amorphous SiO2 with 4.1 OH per nm², reaction O-H* + Ir(MeCp)(chd) → O-Ir(chd)* + MeCpH (Ir(MeCp)(chd) = (1,3-cyclohexadiene)(methylcyclopentadienyl)iridium), 1.45 nm² cell, gas at 10 Pa by transition-state theory on ωB97M-V//r2SCAN+rVV10 (remark: not checked against measurements; one patch of a glass that a learned potential made; the slab has a lower form) → Arrhenius activation energy for product desorption into the gas phase at 250 °C 1.31 eV, log10 of the rate coefficient for desorption of the gaseous product in s⁻¹ at 250 °C 6.1
amorphous Si₃N₄ surface with 4.3 NH₂ nm⁻² and 4.3 NH nm⁻², reaction [C8H17O3P]H* + Ru(EtCp)2 → [C8H17O3P]Ru(EtCp)* + EtCpH (Ru(EtCp)2 = bis(ethylcyclopentadienyl)ruthenium) at a full inhibitor layer of octylphosphonic acid (bound by OctPO3H2 + NH2* → PC8H18O3* + NH3; 4.3 per nm²), less one molecule per cell,, in-plane cell area 1.16 nm², pressure of the gas 10 Pa by transition-state theory on r2SCAN+rVV10 (remark: not checked against measurements; its edge-sharing tetrahedra may be unusually reactive; one patch of a glass that a learned potential made; the reference layer relaxed to a lower form; the separated products may be too high; the slab has a lower form; with estimated vibrations) → Arrhenius activation energy for product desorption into the gas phase at 250 °C 1.91 eV, log₁₀ of the Arrhenius prefactor for desorption of the gaseous reaction product, in s⁻¹, at 250 °C 18.6, log10 of the rate coefficient for desorption of the gaseous product in s⁻¹ at 250 °C 0.2
amorphous Al2O3 with 7.2 F per nm², reaction F* + HfCl4 → Cl* + HfFCl3 at a full inhibitor layer of (dimethylamino)trimethylsilane (bound by SiMe3(NMe2) → SiMe3(NMe2)*; 0.9 per nm²), 1.11 nm² cell, gas at 10 Pa by transition-state theory on HSE06-D3(BJ)//r2SCAN+rVV10 (remark: not checked against measurements; one patch of a glass that a learned potential made; the slab has a lower form; with estimated vibrations) → Arrhenius activation energy for product desorption into the gas phase at 250 °C 1.34 eV, log10 of the rate coefficient for desorption of the gaseous product in s⁻¹ at 250 °C 4.8
pristine C54-TiSi₂(001), reaction C5H4N* + H2 → pyridine + H* at a full inhibitor layer of pyridine (bound by pyridine → C5H4N* + H*; 3.8 per nm²), in-plane cell area 1.57 nm², pressure of the gas 10 Pa by transition-state theory on r2SCAN+rVV10 (remark: this method missed its lab check on layers' densities and losses; may be too slow, as its settled product isn't used; other bonds change too; the slab has a lower form) → Arrhenius activation energy for product desorption into the gas phase at 250 °C 1.20 eV, log₁₀ of the Arrhenius prefactor for desorption of the gaseous reaction product, in s⁻¹, at 250 °C 17.1, log10 of the rate coefficient for desorption of the gaseous product in s⁻¹ at 250 °C 5.6
Mo native oxide, modeled as a-MoO₃ with 4.1 OH/nm², reaction [C4H9O3P]H* + Hf(NMe2)4 → [C4H9O3P]Hf(NMe2)3* + HNMe2 (Hf(NMe2)4 = tetrakis(dimethylamido)hafnium) at a full inhibitor layer of butylphosphonic acid (bound by BuPO3H2 + OH* → PC4H10O3* + H2O; 3.4 per nm²), in-plane cell area 1.46 nm², pressure of the gas 10 Pa by transition-state theory on r2SCAN+rVV10 (remark: not checked against measurements; a chelated product may be lower; an upper limit; may be too low, as electrons probably enter the slab's coarsely sampled conduction band; one patch of a glass that a learned potential made; with estimated vibrations) → Arrhenius activation energy for product desorption into the gas phase at 250 °C 0.81 eV, log₁₀ of the Arrhenius prefactor for desorption of the gaseous reaction product, in s⁻¹, at 250 °C 15.0, log10 of the rate coefficient for desorption of the gaseous product in s⁻¹ at 250 °C 7.1
F-terminated amorphous HfO₂ (6.7 F nm⁻²), reaction Mo(CO)6 → Mo(CO)5* + CO, in-plane cell area 1.19 nm², pressure of the gas 10 Pa by transition-state theory on optB88-vdW//r2SCAN+rVV10 (remark: not checked against measurements; one patch of a glass that a learned potential made; the slab has a lower form) → Arrhenius activation energy for product desorption into the gas phase at 250 °C 0.36 eV, log10 of the rate coefficient for desorption of the gaseous product in s⁻¹ at 250 °C 12.0
wurtzite-phase ZnO(0001) hydroxylated to a coverage of 5.6 bridge-bonded OH per nm², reaction [C6H6N]* + MoCl5 → Cl* + [C6H6N]MoCl4 at a full inhibitor layer of aniline (bound by aniline + OH* → C6H6N* + H2O; 4.9 per nm²), less one molecule per cell,, in-plane cell area 1.44 nm², pressure of the gas 10 Pa by transition-state theory on r2SCAN+rVV10 (remark: not checked against measurements; in the adsorbed product the ligand only bridges to the surface; its electronic state is in doubt; other bonds change too; the polar slab has an unscreened field; the reference layer relaxed to a lower form; with estimated vibrations) → Arrhenius activation energy for product desorption into the gas phase at 400 °C 1.44 eV, log₁₀ of the Arrhenius prefactor for desorption of the gaseous reaction product, in s⁻¹, at 400 °C 18.9, log10 of the rate coefficient for desorption of the gaseous product in s⁻¹ at 400 °C 8.1
hydroxylated rutile SnO2(110), with 4.7 terminal OH and 4.7 bridging OH per nm², reaction O-H* + HfCl4 → O-HfCl3* + HCl, 1.29 nm² cell, gas at 10 Pa by transition-state theory on HSE06-D3(BJ)//r2SCAN+rVV10 (remark: not checked against measurements; sensitive to the slab's thickness) → Arrhenius activation energy for product desorption into the gas phase at 250 °C 0.35 eV, log10 of the rate coefficient for desorption of the gaseous product in s⁻¹ at 250 °C 12.2
wurtzite CoO(0001) with 5.7 bridging OH per nm² (a model of cobalt's native oxide), carrying the product of O-H* + RuCpEt(CO)2 → O-RuEt(CO)2* + CpH, reaction RuEt(CO)2* + H2 → RuH(CO)2* + C2H6, in-plane cell area 1.40 nm², pressure of the gas 10 Pa by transition-state theory on optB88-vdW//r2SCAN+rVV10 (remark: not checked against measurements; this method nearly closes the oxide's gap) → Arrhenius activation energy for product desorption into the gas phase at 250 °C 0.23 eV, log10 of the rate coefficient for desorption of the gaseous product in s⁻¹ at 250 °C 11.6
clean TiN(100) surface, reaction C4H7O2* → C3H7* + CO2 at a full inhibitor layer of butanoic acid (bound by nPrCOOH → C4H7O2* + ½ H2; 5.6 per nm²), 1.78 nm² supercell by transition-state theory on optB88-vdW//r2SCAN+rVV10 (remark: r2SCAN+rVV10 missed its lab check on layers' densities and losses; with estimated vibrations) → Arrhenius activation energy for product desorption into the gas phase at 250 °C 0.37 eV, log10 of the rate coefficient for desorption of the gaseous product in s⁻¹ at 250 °C 12.5
Cu (111), bare, reaction C8H17S* + H2O → OctSH + OH* at a full inhibitor layer of 1-octanethiol (bound by OctSH → C8H17S* + ½ H2; 6.1 per nm²), in-plane cell area 1.48 nm², pressure of the gas 10 Pa by transition-state theory on optB88-vdW//r2SCAN+rVV10 (remark: r2SCAN+rVV10 missed its lab check on layers' densities and losses) → Arrhenius activation energy for product desorption into the gas phase at 250 °C 1.76 eV, log10 of the rate coefficient for desorption of the gaseous product in s⁻¹ at 250 °C 4.2
a-TiO₂ (4.1 OH/nm²) after the reaction O-H* + Mo(NMe2)4 → O-Mo(NMe2)3* + HNMe2, reaction Mo(NMe2)3* + H2 → MoH(NMe2)2* + HNMe2, in-plane cell area 1.46 nm², pressure of the gas 10 Pa by transition-state theory on rev-vdW-DF2//r2SCAN+rVV10 (remark: not checked against measurements; its electronic state is in doubt; one patch of a glass that a learned potential made; the precursor's own reaction is doubtful) → Arrhenius activation energy for product desorption into the gas phase at 250 °C 1.38 eV, log10 of the rate coefficient for desorption of the gaseous product in s⁻¹ at 250 °C 4.1
Pt (111), bare, reaction [C4H9O3P]H* + Hf(NMe2)4 → [C4H9O3P]Hf(NMe2)3* + HNMe2 (Hf(NMe2)4 = tetrakis(dimethylamido)hafnium) at a full inhibitor layer of butylphosphonic acid (bound by BuPO3H2 → PC4H10O3* + ½ H2; 4.8 per nm²), less one molecule per cell,, in-plane cell area 1.67 nm², pressure of the gas 10 Pa by transition-state theory on rev-vdW-DF2//r2SCAN+rVV10 (remark: not checked against measurements; an upper limit; the reference layer relaxed to a lower form; with estimated vibrations) → Arrhenius activation energy for product desorption into the gas phase at 250 °C 1.05 eV, log10 of the rate coefficient for desorption of the gaseous product in s⁻¹ at 250 °C 7.3, decadic logarithm of the reaction probability per incident molecule at 250 °C 0.0
distorted bare cubic TaN(100) surface, reaction C2H3O2* + H2 → AcOH + H* at a full inhibitor layer of acetic acid (bound by AcOH → C2H3O2* + ½ H2; 5.2 per nm²), in-plane cell area 1.54 nm², pressure of the gas 10 Pa by transition-state theory on rev-vdW-DF2//r2SCAN+rVV10 (remark: r2SCAN+rVV10 missed its lab check on layers' densities and losses; a structure isn't fully relaxed; the ideal slab's distortion is peculiar to this cell) → Arrhenius activation energy for product desorption into the gas phase at 250 °C 1.66 eV, log10 of the rate coefficient for desorption of the gaseous product in s⁻¹ at 250 °C 2.2
model native oxide of W: a-WO₃, 4.1 OH nm⁻², reaction O-H* + Mo(MeCp)(CO)2(NO) → O-Mo(CO)2(NO)* + MeCpH (Mo(MeCp)(CO)2(NO) = dicarbonyl(methylcyclopentadienyl)(nitrosyl)molybdenum), in-plane cell area 1.46 nm², pressure of the gas 10 Pa by transition-state theory on r2SCAN+rVV10 (remark: not checked against measurements; one patch of a glass that a learned potential made) → Arrhenius activation energy for product desorption into the gas phase at 250 °C 0.54 eV, log₁₀ of the Arrhenius prefactor for desorption of the gaseous reaction product, in s⁻¹, at 250 °C 17.9, log10 of the rate coefficient for desorption of the gaseous product in s⁻¹ at 250 °C 12.7
Mo (110), bare, reaction C9H13O3Si* + H2 → SiPh(OMe)3 + H* at a full inhibitor layer of trimethoxy(phenyl)silane (bound by SiPh(OMe)3 → SiC9H13O3* + ½ H2; 1.3 per nm²), in-plane cell area 1.54 nm², pressure of the gas 10 Pa by transition-state theory on optB88-vdW//r2SCAN+rVV10 (remark: r2SCAN+rVV10 missed its lab check on layers' densities and losses) → Arrhenius activation energy for product desorption into the gas phase at 250 °C 3.63 eV, log10 of the rate coefficient for desorption of the gaseous product in s⁻¹ at 250 °C -12.6
amorphous Ta2O5 with 4.7 OH per nm², reaction [C2H5O]* + MoCl5 → Cl* + [C2H5O]MoCl4 at a full inhibitor layer of ethanol (bound by EtOH + OH* → C2H5O* + H2O; 4.7 per nm²), less one molecule per cell,, 1.27 nm² cell, gas at 10 Pa by transition-state theory on rev-vdW-DF2//r2SCAN+rVV10 (remark: not checked against measurements; in the adsorbed product the ligand only bridges to the surface; one patch of a glass that a learned potential made; the separated products may be too high; the slab has a lower form; with estimated vibrations) → Arrhenius activation energy for product desorption into the gas phase at 400 °C 0.72 eV, log10 of the rate coefficient for desorption of the gaseous product in s⁻¹ at 400 °C 12.4
Si(100)-(2×1), with one H on each dimer atom, carrying the product of Si-H* + Ru(dmpd)2 → Si-Ru(dmpd)* + Hdmpd (with further changes of bonds), reaction RuH(dmpd)* + H2 → RuH2* + Hdmpd, in-plane cell area 1.18 nm², pressure of the gas 10 Pa by transition-state theory on optB88-vdW//r2SCAN+rVV10 (remark: not checked against measurements; other bonds change too; the precursor's own reaction is doubtful) → Arrhenius activation energy for product desorption into the gas phase at 250 °C 1.70 eV, log10 of the rate coefficient for desorption of the gaseous product in s⁻¹ at 250 °C 3.5
OH-terminated disordered RuO₂ layer on Ru(0001) at 3.8 OH/nm², modelling native ruthenium oxide, reaction C3H9OSi* + H2 → C3H10OSi + H* at a full inhibitor layer of (dimethylamino)trimethylsilane (bound by SiMe3(NMe2) + H* → SiC3H9* + C2H7N; 2.5 per nm²), in-plane cell area 1.57 nm², pressure of the gas 10 Pa by transition-state theory on r2SCAN+rVV10 (remark: this method missed its lab check on layers' densities and losses; one patch of a glass that a learned potential made; with estimated vibrations) → Arrhenius activation energy for product desorption into the gas phase at 250 °C 1.41 eV, log₁₀ of the Arrhenius prefactor for desorption of the gaseous reaction product, in s⁻¹, at 250 °C 18.4, log10 of the rate coefficient for desorption of the gaseous product in s⁻¹ at 250 °C 4.9
Ru (0001), bare, reaction CH3S* + H2O → MeSH + OH* at a full inhibitor layer of methanethiol (bound by MeSH → CH3S* + ½ H2; 6.3 per nm²), in-plane cell area 1.57 nm², pressure of the gas 10 Pa by transition-state theory on optB88-vdW//r2SCAN+rVV10 (remark: r2SCAN+rVV10 missed its lab check on layers' densities and losses) → Arrhenius activation energy for product desorption into the gas phase at 250 °C 0.93 eV, log10 of the rate coefficient for desorption of the gaseous product in s⁻¹ at 250 °C 8.4
Cu2O(100) with 5.6 bridging OH per nm² (a model of copper's native oxide), carrying the product of Ru(C6H6)(chd) → C12H13Ru* + H* (by C-H scission, and then H2O leaves to the gas, taking the surface's OH with it), reaction Ru(chd)(C6H5)* + H2 → Ru(C6H5)(H2)* + chd (with the co-reactant's H-H bond parted), in-plane cell area 1.43 nm², pressure of the gas 10 Pa by transition-state theory on rev-vdW-DF2//r2SCAN+rVV10 (remark: not checked against measurements; the precursor's own reaction is doubtful; with estimated vibrations) → Arrhenius activation energy for product desorption into the gas phase at 250 °C 0.53 eV, log10 of the rate coefficient for desorption of the gaseous product in s⁻¹ at 250 °C 11.0
hydroxylated ZrO₂(1̄11) in the monoclinic phase, with 4.5 bridging OH/nm², reaction C2H5O* + H2O → EtOH + OH* at a full inhibitor layer of ethanol (bound by EtOH + OH* → C2H5O* + H2O; 4.5 per nm²), in-plane cell area 1.33 nm², pressure of the gas 10 Pa by transition-state theory on r2SCAN+rVV10 (remark: this method missed its lab check on layers' densities and losses; other bonds change too) → Arrhenius activation energy for product desorption into the gas phase at 250 °C 0.62 eV, log₁₀ of the Arrhenius prefactor for desorption of the gaseous reaction product, in s⁻¹, at 250 °C 17.9, log10 of the rate coefficient for desorption of the gaseous product in s⁻¹ at 250 °C 12.0